Compound  Space group  System  Method  Remark  Result  experiment
monoclinic InTaO₄  -  (010) in-plane biaxial strain of +1%  r2SCAN  -  onset of strong absorption (10 per μm) 4.630 eV; reflectance at 589 nm 14.01 %; refractive index at 589 nm 2.196; extinction coefficient at 589 nm 0.000; refractive index at 193 nm 2.184; extinction coefficient at 193 nm 1.484  -
Hf₄Pd₅In  #123  -  r2SCAN-L  doubtful: it includes the strain energy of another functional's geometry  formation energy -0.6 eV/atom  -
CuCl  #216  constrained to the CuBr lattice  PBEsol+U  -  calculated band gap 1.3 eV  unstrained CuCl (F-43m): band gap = 3.3 eV (at the zone centre)
Pd₂AgCu₂In  #187  constrained to the Ni₂AgCu₂In lattice  PBEsol  -  calculated band gap 0.0 eV  -
HgTlN₃O₆  #146  -  r2SCAN  -  electron effective mass 0.54 m_e  -
Sc2GaAlN4  P4mm  -  r2SCAN  doubtful  electron effective mass 0.28 m_e  -
Cd2Be2SeTe3  P3m1  -  B1WC  -  volume 26 Å³/atom  -
HgZn2SeTe2  P3m1  on the lattice of PbZn2SeTe2  r2SCAN  -  mean distance to the nearest neighbour 2.698 Å; mean distance from the Hg site to its 4 nearest neighbours 2.852 Å  -
WGaP  #5  -  r2SCAN  -  lattice constant a 4.563 Å; lattice constant b 8.869 Å; lattice constant c 6.429 Å; density 10.91 g/cm³; mean distance to the nearest neighbour 2.485 Å; β of the conventional cell 92.88 °  -
SiCl₂F₃I  #64  pressure: 0.5 GPa  rVV10  -  volume 22 Å³/atom  -
K3Zn2F7  I4/mmm  -  PBEsol  -  median energy of the optical transitions 13.93 eV  -
Nb2CrMn3Co6  C2/m  -  HSE06  -  magnetic moment 1.6 μB/atom  -